Calculated properties

We ran r2SCAN+rVV10 on Cs3Sm2DySe6 (cesium samarium dysprosium selenide) (C2/m, no. 12) (remark: 4f levels left out) and found that its formation energy relative to the convex hull is 2 meV atom⁻¹ and its volumetric mass density is 5.65 g/cm^3.

We ran r²SCAN on NaTlOsF6 (sodium thallium osmium fluoride) (P312, no. 149) and found that its effective density of states in the valence band at 300 K is 1.4e+21 cm^-3, its VB1–VB2 splitting in the spin channel of the VBM is 2.68 eV and its E_VBM − E_VBM(opposite spin) is 0.61 eV.

When Sr3Te2S (I4/mmm, no. 139) is calculated with HSE, the calculated energy band gap is 2.50 eV.

When the La-Pd-Pt compound La3PdPt2 (R-3c, no. 167) is calculated with r²SCAN, the mean atoms-in-molecules (AIM) basin volume for La is 23.8 Å3, the mean atoms-in-molecules (AIM) basin volume for Pd is 27.5 Å3 and the mean atoms-in-molecules (AIM) basin volume for Pt is 30.9 Å3.

We ran r²SCAN on CuAlTeS (I212121) and found that its valence-band separation Ev1 − Ev2 is 0.07 eV.

We ran HSE on C8H9CuN5O3S (P-1, no. 2) and found that its calculated direct gap Eg^dir is 2.37 eV.

We ran r2SCAN+rVV10 on Ba5O4(OH)2 (P-3m1, no. 164) and found that its atomic volume is 18.9 Å^3/atom.

When Sc5AsSe5 (C2/m) is calculated with r²SCAN, the ε″ (interband, 0.5 eV) is 7.1, the ε″ (interband, 0.75 eV) is 11, the ε″ (interband, 1 eV) is 5.6, the ε″ (interband, 1.25 eV) is 2.6, the ε″ (interband, 1.5 eV) is 1.6 and the ε″ (interband, 2 eV) is 2.3.

When Mg2Pt5Ge (Pbam) is calculated with r²SCAN, the optical reflectivity R at 450 nm is 61 %, the optical reflectivity R at 550 nm is 67 %, the optical reflectivity R at 633 nm is 68 % and the optical reflectivity R at 650 nm is 68 %.

When the V-Ni-Rh-Pd compound VNiRhPd (I-4m2, no. 119) is calculated with r²SCAN, the formation energy per atom is -0.21 eV atom⁻¹.

When Li6TeS2 (I4/mmm, no. 139) is calculated with HSE, the calculated energy band gap is 3.14 eV.

We ran r²SCAN on the Pd-Pt-Zn compound Pd3Pt2Zn2 (C2/m, no. 12) and found that its ħω_p is 4.33 eV, its rms Fermi velocity ⟨v_F²⟩^(1/2) is 4.20 ×10⁵ m/s, its ρ0λ product is 13.2 ×10⁻¹⁶ Ω m², its smallest intraband plasma frequency is 3.82 eV, its maximum Drude plasma frequency is 4.63 eV and its ρλ product along the best axis is 11.8 ×10⁻¹⁶ Ω m².

When Sr5Zn (C2/m) is calculated with r²SCAN, the distance between the nearest strontium and zinc atoms is 3.31 Å and the first-neighbor distance r(Sr–Sr) is 3.89 Å.

When the Zr-Zn compound Zr2Zn (Cmcm, no. 63) is calculated with r²SCAN, the Fermi-level density of states is 0.73 per eV per atom.

When Ca4TcN5 (calcium technetium nitride) (I4, no. 79) is calculated with r²SCAN, the in-plane (ab) electron effective mass is 2.1 m_0 and the electron effective mass me* along the c direction is 6.6 m_0.

We ran r²SCAN on Y2NiP2 (yttrium nickel phosphide) (P6_3/mmc, no. 194) and found that its elastic tensor component C11 is 200 GPa, its elastic tensor component C12 is 74.9 GPa, its elastic tensor component C13 is 78.3 GPa, its elastic tensor component C33 is 163 GPa and its elastic tensor component C44 is 73.8 GPa.

When Ca5V3O13 (calcium vanadium oxide) (P6_3/m, no. 176) is calculated with r²SCAN, the valence-band hole effective mass within the ab plane is 12 m_0 and the effective hole mass along the crystallographic c axis is 7.8 m_0.

We ran r²SCAN on the Pr-Be compound PrBe13 (Fm-3c, no. 226) and found that its ε″ (interband, 0.5 eV) is 56, its ε″ (interband, 0.75 eV) is 22, its ε″ (interband, 1 eV) is 19, its ε″ (interband, 1.25 eV) is 14, its ε″ (interband, 1.5 eV) is 13 and its ε″ (interband, 2 eV) is 15.

When La2Ni4InSb3 (lanthanum nickel indium antimonide) (P-4m2, no. 115) is calculated with r²SCAN, the optical reflectivity R at 450 nm is 39 %, the optical reflectivity R at 550 nm is 45 %, the optical reflectivity R at 633 nm is 47 % and the optical reflectivity R at 650 nm is 47 %.

We ran r²SCAN on the Mg-Mn-Pt compound MgMn2Pt3 (P4/mmm, no. 123) and found that its N(EF) with SOC is 0.23 per eV per atom and its SOC-corrected cohesive energy is 4.70 eV atom⁻¹.

When SrAs2O4 (C2/m, no. 12) is calculated with r2SCAN+rVV10, the electron effective mass at 2° from the c axis is 0.64 m_0, the electron effective mass me* along the b direction is 1.1 m_0 and the effective electron mass at 2° to the a* axis is 4.7 m_0.

We ran r2SCAN shifted to the HSE06 gap on BaCe(PO4)2 (C2, no. 5) and found that its n (λ = 589 nm, E nearly ⊥ bc) is 1.87, its n (E ∥ b, λ = 589 nm) is 1.97 and its refractive index at 589 nm at 7° to the c axis is 2.00.

We ran r²SCAN on SrCa2 (P4/nmm) and found that its unscreened Drude plasma energy is 3.49 eV, its minimum Drude plasma frequency over polarization directions is 3.26 eV, its lowest plasmon frequency is 4.09 eV, its width of the transparency window above the plasmon is 0.09 eV, its −ε1/ε2 at 633 nm is 1.7 and its αs (opaque sample) is 26 %.

We ran r2SCAN+rVV10 on MnNbS5 (manganese niobium sulfide) (P2_1/m, no. 11) and found that its Bader partial charge averaged over Mn sites is 1.33 e, its Bader partial charge averaged over Nb sites is 1.86 e and its Bader partial charge averaged over S sites is -0.64 e.

When CuSe2 (copper selenide) (P6_3/mmc, no. 194) is calculated with r²SCAN, the ε″ (interband, 0.5 eV) is 35, the ε″ (interband, 0.75 eV) is 17, the ε″ (interband, 1 eV) is 11, the ε″ (interband, 1.25 eV) is 9.1, the ε″ (interband, 1.5 eV) is 11 and the ε″ (interband, 2 eV) is 17.

When Sc5Cu4Ga (P4/mmm) is calculated with r²SCAN, the optical reflectivity R at 450 nm is 35 %, the optical reflectivity R at 550 nm is 42 %, the optical reflectivity R at 633 nm is 48 % and the optical reflectivity R at 650 nm is 49 %.

When K2TlGdI6 (potassium thallium gadolinium iodide) (C2, no. 5) is calculated with r2SCAN+rVV10, the total magnetic moment per atom is 0.70 μB per atom.

We ran r²SCAN on Ta2CuSi (tantalum copper silicide) (Amm2, no. 38) and found that its ⟨ε2^inter⟩ (800–2500 nm) is 25.

When the Cu-Au-Ga compound Cu4AuGa2 (Immm, no. 71) is calculated with r²SCAN (remark: metallic, and in good metals electrons carry most of the heat), the bulk/shear modulus ratio is 3.06, the longitudinal speed of sound is 4.29 km/s, the shear sound velocity is 2.05 km/s, the mean sound velocity vm is 2.30 km/s, the Debye temperature is 286 K and the minimum lattice contribution to the thermal conductivity is 0.81 W/(m K).

We ran r²SCAN on CuZn2IrO6 (copper zinc iridium oxide) (P2_1/c, no. 14) and found that its distance between the nearest copper and oxygen atoms is 1.81 Å, its distance between the nearest iridium and oxygen atoms is 1.91 Å and its distance between the nearest zinc and oxygen atoms is 1.99 Å.

When La2PS (Pmmn) is calculated with r2SCAN+rVV10, the volume-normalised absorption cross-section of a small spherical particle in water over 400–700 nm is 9.5 μm²/μm³ and the volume-normalised absorption cross-section of a small spherical particle in water over 700–1350 nm is 26 μm²/μm³.

When BaCuAlGe2 (barium copper aluminum germanide) (I-4m2, no. 119) is calculated with r²SCAN, the electric field gradient Vzz at Ba is 3.42 ×10²¹ V/m², the η of the EFG at Ba is 0.00, the magnitude of the Ba quadrupole coupling constant is 19.5 MHz, the highest ν_NQR(Ba) is 9.76 MHz, the electric field gradient Vzz at Cu is -1.32 ×10²¹ V/m² and the η of the EFG at Cu is 0.00.